First-principles data

| Formula | Case | Method | Remark | Isotropic hyperfine parameter a for ³³S [MHz] | Dipolar part T of the ³³S hyperfine tensor (A∥ = A_iso + 2T) [MHz] |
|---|---|---|---|---|---|
| c-Si | substitutional Al neighboring substitutional S, charge 0, spin 1/2, about Cs symmetry, nucleus: S with 2 Si at 2.30 Å and 1 Al at 2.43 Å, part of the defect, 2.76 Å from the atom with the most spin | DD-PBE0 on HSE06 geometries | the isotropic part lacks core polarization | 165 | 2.01 |